formula & symmetry & case & functional & remark & isotropic component of the ¹⁷⁷Hf hyperfine tensor [MHz] & ¹⁷⁷Hf anisotropic hyperfine parameter b (A∥ = a + 2b) [MHz] \\
\hline
monoclinic HfO2 & P21/c & Ba on Hf's site next to W on Hf's site, charge -1, spin 1/2, about C1 symmetry, nucleus: Hf with 7 O at 2.06 to 2.23 Å, 3.85 Å from the atom with the most spin & DFT-HSE06 & hardly checked against measurements for such a metal; the isotropic part lacks core polarization & 17.5 & 1.06 \\
ordered Hf₀.₅Zr₀.₅O₂ & Pc & (N_O + Ti_Hf) complex, polar orthorhombic phase, Hf and Zr in alternate (001) planes, charge 0, spin 1/2, on the O site with 2 Hf and 1 Zr at a mean 2.11 Å, about C1 symmetry, nucleus: Hf with 6 O at 2.03 to 2.27 Å and 1 N at 2.26 Å, 2.26 Å from the atom with the most spin & r2SCAN on HSE06 geometries & hardly checked against measurements for such a metal; this charge is never the stable one; the isotropic part lacks core polarization & -16.8 & -0.55 \\